Simulation summary

With r²SCAN+D4, we obtain for XeF2 [I4/mmm] a formation enthalpy of -0.66 eV atom⁻¹. Experiment gives it a formation enthalpy of -164 kJ/mol, or -0.5666 eV/atom (solid, 298 K).